DFT results

PBE run on tetragonal W3Ge2Si4 (I4/mmm, No. 139), aluminum substituting for germanium, with 10% aluminum finished: density of states within about 0.4 eV of the Fermi level = 0.201 states/eV per atom
r2SCAN run on orthorhombic WSiGe (Pmmn, No. 59) finished: density of states within about 0.4 eV of the Fermi level = 0.164 states/eV per atom
PBEsol run on monoclinic W2AlGaB2 (C2, No. 5), germanium substituting for aluminum, 1-in-5 replacement finished: density of states within about 0.4 eV of the Fermi level = 0.219 states/eV per atom
PBE run on hexagonal WMo2TiSe8 (P-6m2, No. 187), neutral titanium antisite on the molybdenum site, calculated in a cell of 36 atoms finished: density of states within about 0.4 eV of the Fermi level = 0.318 states/eV per atom